Calculated properties

r2SCAN with HSE06 band edges gives a v_O center in Dy2OS2 (space group P2_1/c, #14) (remark: further charges may be stable) a unpaired electrons (charge +2) of 0.00, a unpaired electrons (charge +1) of 1 and a unpaired electrons (charge 0) of 0.00. r2SCAN with HSE06 band edges gives a v_Ba center in orthorhombic Ba2In2O5 (remark: further charges may be stable) a unpaired electrons (charge -1) of 1 and a unpaired electrons (charge -2) of 0.00. r2SCAN+rVV10 with HSE06 band edges predicts that a N_O center in C8H8O2 (space group P2_1/c, #14) (4e Wyckoff site, (x, y, z) = (0.24, 0.72, 0.47)) has a unpaired electrons (charge 0) of 1 and a unpaired electrons (charge -1) of 0.00. r2SCAN with HSE06 band edges predicts that Pt on Mg's site in MgPd2PtO6 (space group Cmmm) has a unpaired electrons (charge +1) of 1 and a unpaired electrons (charge 0) of 0.00. r2SCAN+rVV10 with HSE06 band edges gives a F_S center in Mg2TeS (space group P3m1, #156) a unpaired electrons (charge +1) of 0.00, a unpaired electrons (charge 0) of 1 and a unpaired electrons (charge -1) of 0.00. r2SCAN+rVV10 with HSE06 band edges predicts that a Cu_i center in alpha-MoO3 (remark: further charges may be stable) has a unpaired electrons (charge +3) of 0.00, a unpaired electrons (charge +2) of 1, a unpaired electrons (charge +1) of 0.00 and a unpaired electrons (charge 0) of 1. r2SCAN+rVV10 with HSE06 band edges predicts that Si on Al's site in InAlSb2 (space group R3m) has a unpaired electrons (charge +1) of 0.00 and a unpaired electrons (charge 0) of 1. r2SCAN+rVV10 with HSE06 band edges predicts that a F_O center in C6H6AgNO3S (space group P2_1/c, #14) (4e Wyckoff site, (x, y, z) = (0.11, 0.5, 0.76)) has a unpaired electrons (charge +1) of 0.00, a unpaired electrons (charge 0) of 1 and a unpaired electrons (charge -1) of 0.00. r2SCAN with HSE06 band edges predicts that a F_O center in BaMg(CO3)2 (space group R-3, #148) has a unpaired electrons (charge +1) of 0.00, a unpaired electrons (charge 0) of 1 and a unpaired electrons (charge -1) of 0.00. r2SCAN+rVV10 with HSE06 band edges gives a Sb_Te center in ScSbTe3 (space group Pnma, #62) (Wyckoff position 4c at (0.29, 0.25, 0.21)) a unpaired electrons (charge 0) of 1 and a unpaired electrons (charge -1) of 0.00. r2SCAN with HSE06 band edges gives a Ba_K center in K3MnCrO8 (space group R3m, #160) (3a (0, 0, 0.19)) (remark: further charges may be stable; Its formation energy is below zero at every Fermi level, so either the crystal takes up this defect in bulk, or a competing phase that would limit it isn't listed) a unpaired electrons (charge +1) of 0.00 and a unpaired electrons (charge 0) of 1. r2SCAN with HSE06 band edges predicts that a Co_Hf center in Hf3ZrO8 (space group I-42m, #121) (4d position, fractional coordinates 0, 0.5, 0.25) (remark: further charges may be stable) has a unpaired electrons (charge +3) of 2, a unpaired electrons (charge +2) of 1, a unpaired electrons (charge 0) of 5, a unpaired electrons (charge -1) of 4, a unpaired electrons (charge -2) of 3 and a unpaired electrons (charge -3) of 2. r2SCAN with HSE06 band edges gives Ti vacancy in Ba4PtTi2O10 (space group Cmce) (remark: further charges may be stable) a unpaired electrons (charge +2) of 0.00, a unpaired electrons (charge +1) of 1, a unpaired electrons (charge 0) of 2, a unpaired electrons (charge -1) of 1, a unpaired electrons (charge -2) of 2 and a unpaired electrons (charge -3) of 1. r2SCAN with HSE06 band edges predicts that a Co_i center in ZrO2 (space group P4_2/nmc, #137) (remark: further charges may be stable) has a unpaired electrons (charge +4) of 1, a unpaired electrons (charge +3) of 0.00, a unpaired electrons (charge +2) of 3, a unpaired electrons (charge +1) of 2, a unpaired electrons (charge 0) of 1 and a unpaired electrons (charge -1) of 0.00. r2SCAN+rVV10 with HSE06 band edges predicts that a Sb_Sn center in ilmenite TiSnO3 (remark: further charges may be stable) has a unpaired electrons (charge +1) of 0.00 and a unpaired electrons (charge 0) of 1. r2SCAN with HSE06 band edges gives an Y_Al center in 2H-AlN a unpaired electrons (charge +1) of 1 and a unpaired electrons (charge 0) of 0.00. r2SCAN with HSE06 band edges gives a La_Ba center in Ba3Bi2(PO4)4 (space group C2/c, #15) (4e Wyckoff site, (x, y, z) = (0, 0.05, 0.25)) a unpaired electrons (charge +1) of 0.00, a unpaired electrons (charge 0) of 1 and a unpaired electrons (charge -1) of 0.00. r2SCAN with HSE06 band edges predicts that a v_Sb center in Sr3Al3Ge2SbO14 (space group P321, #150) (remark: further charges may be stable) has a unpaired electrons (charge +3) of 0.00, a unpaired electrons (charge +2) of 1, a unpaired electrons (charge +1) of 0.00, a unpaired electrons (charge 0) of 1, a unpaired electrons (charge -1) of 0.00 and a unpaired electrons (charge -4) of 1. r2SCAN with HSE06 band edges gives a Mo_Mg center in beta-MgMoO4 (Wyckoff site 4i, x = 0.2, y = 0, z = 0.36) (remark: further charges may be stable) a unpaired electrons (charge +4) of 0.00, a unpaired electrons (charge +3) of 1, a unpaired electrons (charge +2) of 2, a unpaired electrons (charge +1) of 3, a unpaired electrons (charge 0) of 2 and a unpaired electrons (charge -1) of 1. r2SCAN+rVV10 with HSE06 band edges predicts that a Sb_Sn center in MgHgSn2P4 (space group I-4, #82) (2d position, fractional coordinates 0, 0.5, 0.75) has a unpaired electrons (charge +1) of 0.00 and a unpaired electrons (charge 0) of 1. r2SCAN+rVV10 with HSE06 band edges gives an In_Cd center in Cu2CdSiTe2Se2 (space group Fmm2, #42) a unpaired electrons (charge +1) of 0.00, a unpaired electrons (charge 0) of 1 and a unpaired electrons (charge -1) of 0.00. r2SCAN with HSE06 band edges gives F vacancy in AlF3 (space group Pm-3m) (remark: The perfect crystal gains by a distortion that a defect or a carrier set off in another calculation, so it is probably unstable at 0 K, and these numbers are for the undistorted form) a unpaired electrons (charge +1) of 0.00, a unpaired electrons (charge 0) of 1 and a unpaired electrons (charge -1) of 0.00. r2SCAN+rVV10 with HSE06 band edges predicts that a Be_i center in Hg2BeTe3 (space group Cmc2_1, #36) has a unpaired electrons (charge +2) of 0.00, a unpaired electrons (charge 0) of 0.00 and a unpaired electrons (charge -1) of 1. r2SCAN with HSE06 band edges predicts that a Mg_Al center in Sr6YAl(BO3)6 (space group R-3, #148) (remark: further charges may be stable) has a unpaired electrons (charge 0) of 1 and a unpaired electrons (charge -1) of 0.00. r2SCAN with HSE06 band edges gives a N_O center in Sr2InTaO6 (space group C2/m, #12) (Wyckoff 8j, x = 0.04, y = 0.26, z = 0.3) a unpaired electrons (charge +3) of 0.00, a unpaired electrons (charge +2) of 1, a unpaired electrons (charge 0) of 1 and a unpaired electrons (charge -1) of 0.00. r2SCAN with HSE06 band edges gives a F_i center in rutile-type ZnF2 a unpaired electrons (charge 0) of 1 and a unpaired electrons (charge -1) of 0.00. r2SCAN with HSE06 band edges predicts that a N_O center in Sr2Sc2(B2O5)(BO3)2 (space group P-1, #2) (1a (0, 0, 0)) (remark: further charges may be stable) has a unpaired electrons (charge 0) of 1 and a unpaired electrons (charge -1) of 0.00. r2SCAN+rVV10 with HSE06 band edges gives a S_i center in MgHg2S3 (space group Cmc2_1, #36) (remark: further charges may be stable) a unpaired electrons (charge +4) of 0.00, a unpaired electrons (charge +3) of 1, a unpaired electrons (charge +2) of 0.00 and a unpaired electrons (charge 0) of 0.00. r2SCAN with HSE06 band edges gives a v_Al center in YAG (Y3Al5O12) (space group Ia-3d, #230) (24d: 0.38, 0, 0.25) a unpaired electrons (charge -2) of 1 and a unpaired electrons (charge -3) of 0.00. r2SCAN with HSE06 band edges gives a Co_La center in tetragonal LaOF (space group P4/nmm, #129) a unpaired electrons (charge +1) of 3, a unpaired electrons (charge 0) of 2, a unpaired electrons (charge -1) of 1, a unpaired electrons (charge -2) of 2, a unpaired electrons (charge -3) of 1 and a unpaired electrons (charge -4) of 2. r2SCAN+rVV10 with HSE06 band edges gives a Ba_Rb center in Rb2AgAs3Se6 (space group P2_1/c, #14) (4e Wyckoff site, (x, y, z) = (0.28, 0.63, 0.61)) (remark: further charges may be stable) a unpaired electrons (charge +1) of 0.00 and a unpaired electrons (charge 0) of 1. r2SCAN with HSE06 band edges predicts that an O_i center in LiNbO3-type MgTiO3 (space group R3c, #161) (remark: further charges may be stable) has a unpaired electrons (charge +3) of 1, a unpaired electrons (charge +1) of 1, a unpaired electrons (charge 0) of 0.00 and a unpaired electrons (charge -2) of 0.00.